First-principles data

compound & space group & theory & result \\
\hline
SrPdIn$_{6}$ & P4/mmm, #123 & r2SCAN & unscreened plasma energy of free electrons 5.45 eV; least unscreened plasma energy over polarisations 4.20 eV; lowest plasmon 11.10 eV; plasmonic quality −ε1/ε2 at 633 nm 0.38; sunlight absorbed by an opaque piece 34 %; daylight through a 10 nm film 19 % \\
SrScMg$_{2}$ & P4/mmm, #123 & r2SCAN & unscreened plasma energy of free electrons 3.78 eV; least unscreened plasma energy over polarisations 2.84 eV; lowest plasmon 10.24 eV; plasmonic quality −ε1/ε2 at 633 nm 0.26; sunlight absorbed by an opaque piece 41 %; daylight through a 10 nm film 36 % \\
ZnGa$_{5}$Al$_{6}$ & C2/m, #12 & r2SCAN & unscreened plasma energy of free electrons 11.03 eV; least unscreened plasma energy over polarisations 10.80 eV; lowest plasmon 14.77 eV; plasmonic quality −ε1/ε2 at 633 nm 3.0; sunlight absorbed by an opaque piece 8 %; daylight through a 10 nm film 8 % \\
CaNi$_{4}$Zn$_{8}$ & I4/mmm, #139 & r2SCAN & unscreened plasma energy of free electrons 5.70 eV; least unscreened plasma energy over polarisations 4.32 eV; lowest plasmon 13.02 eV; plasmonic quality −ε1/ε2 at 633 nm 0.17; sunlight absorbed by an opaque piece 34 %; daylight through a 10 nm film 26 % \\
Sc$_{3}$RuZn$_{2}$ & P4/mmm, #123 & r2SCAN & unscreened plasma energy of free electrons 5.15 eV; least unscreened plasma energy over polarisations 5.07 eV; lowest plasmon 13.25 eV; sunlight absorbed by an opaque piece 47 %; daylight through a 10 nm film 28 %; width of hyperbolic range 0.00 eV \\
Fe$_{7}$Ge & I4/mmm, #139 & r2SCAN & unscreened plasma energy of free electrons 4.98 eV; least unscreened plasma energy over polarisations 4.68 eV; lowest plasmon 18.47 eV; plasmonic quality −ε1/ε2 at 633 nm 0.29; sunlight absorbed by an opaque piece 36 %; daylight through a 10 nm film 23 % \\
SrAl$_{2}$Ge$_{2}$ & I4/mmm, #139 & r2SCAN & unscreened plasma energy of free electrons 2.54 eV; least unscreened plasma energy over polarisations 2.47 eV; lowest plasmon 13.78 eV; sunlight absorbed by an opaque piece 56 %; daylight through a 10 nm film 22 %; width of hyperbolic range 0.00 eV \\
SrMgZnAl$_{2}$ & Imm2, #44 & r2SCAN & unscreened plasma energy of free electrons 5.13 eV; least unscreened plasma energy over polarisations 4.87 eV; lowest plasmon 11.92 eV; plasmonic quality −ε1/ε2 at 633 nm 0.01; sunlight absorbed by an opaque piece 40 %; daylight through a 10 nm film 20 % \\
LaMg$_{2}$Au$_{4}$Al & R$\bar{3}$m, #166 & r2SCAN & unscreened plasma energy of free electrons 5.05 eV; least unscreened plasma energy over polarisations 4.13 eV; lowest plasmon 11.61 eV; plasmonic quality −ε1/ε2 at 633 nm 0.56; sunlight absorbed by an opaque piece 31 %; daylight through a 10 nm film 23 % \\
Lu5Ge3C & P63/mcm & r2SCAN & unscreened plasma energy of free electrons 2.25 eV; least unscreened plasma energy over polarisations 1.41 eV; lowest plasmon 15.99 eV; sunlight absorbed by an opaque piece 52 %; daylight through a 10 nm film 30 %; width of hyperbolic range 0.00 eV \\
EuAuSb & P6$_{3}$/mmc, #194 & r2SCAN+rVV10 & unscreened plasma energy of free electrons 1.58 eV; least unscreened plasma energy over polarisations 0.71 eV; lowest plasmon 12.22 eV; sunlight absorbed by an opaque piece 55 %; daylight through a 10 nm film 20 %; width of hyperbolic range 0.00 eV \\
ordered RuGa$_{0.25}$Al$_{0.75}$ & Pmmm, #47 & r2SCAN & unscreened plasma energy of free electrons 6.97 eV; least unscreened plasma energy over polarisations 6.36 eV; lowest plasmon 2.15 eV; width of clear window above plasmon 0.00 eV; plasmonic quality −ε1/ε2 at 633 nm 1.2; sunlight absorbed by an opaque piece 31 % \\